Computed values

crystal & symmetry & system & functional & remark & magnetic moment [μB/atom] \\
\hline
orthorhombic Cr3Co & No. 63 & (001) face, 4.0 Å thick film & r2SCAN & doubtful & 0.54 \\